DFT results

1. amorphous gallium zinc oxide with an atomic Ga:Zn ratio of 1:5, metal atom (of those within 4 Å) whose 1s level changes most at an O vacancy (charge +2): HSE06 on r2SCAN geometries (remark: such values missed their lab check; a learned potential made the glass; some sites include a lasting rearrangement of the glass) gallium-71 quadrupolar coupling magnitude C_Q averaged across 4 sites where the atom is gallium 55.2 MHz, minimum absolute ⁷¹Ga quadrupolar coupling constant C_Q among 4 sites where that atom is Ga 24.6 MHz, maximum absolute ⁷¹Ga quadrupolar coupling constant C_Q among 4 sites where that atom is Ga 67.5 MHz, 1σ scatter in the magnitude of C_Q(⁷¹Ga) over 4 sites occupied by Ga 20.4 MHz
2. amorphous In-Ga-Zn oxide (In:Ga:Zn = 4:2:3), metal with a share of the trapped electrons at an O vacancy (charge 0): LAK on r2SCAN geometries (remark: such values missed their lab check; a learned potential made the glass; some sites may ionize in a larger cell) gallium-71 quadrupolar coupling magnitude C_Q averaged across 11 sites where the atom is gallium 18.3 MHz, minimum absolute ⁷¹Ga quadrupolar coupling constant C_Q among 11 sites where that atom is Ga 9.4 MHz, maximum absolute ⁷¹Ga quadrupolar coupling constant C_Q among 11 sites where that atom is Ga 26.9 MHz, 1σ scatter in the magnitude of C_Q(⁷¹Ga) over 11 sites occupied by Ga 6.4 MHz
3. amorphous In-Ga-Zn-O (In:Ga:Zn = 2:3:1), metal atom (of those within 4 Å) whose 1s level changes most at interstitial H (charge +1): LAK on r2SCAN geometries (remark: such values missed their lab check; a learned potential made the glass; some sites include a lasting rearrangement of the glass) gallium-71 quadrupolar coupling magnitude C_Q averaged across 20 sites where the atom is gallium 17.9 MHz, minimum absolute ⁷¹Ga quadrupolar coupling constant C_Q among 20 sites where that atom is Ga 4.9 MHz, maximum absolute ⁷¹Ga quadrupolar coupling constant C_Q among 20 sites where that atom is Ga 34.9 MHz, 1σ scatter in the magnitude of C_Q(⁷¹Ga) over 20 sites occupied by Ga 6.7 MHz, average absolute C_Q of ⁷¹Ga, 16 sites with 4 O neighbours 19.4 MHz, average absolute C_Q of ⁷¹Ga, 3 sites with 5 O neighbours 9.6 MHz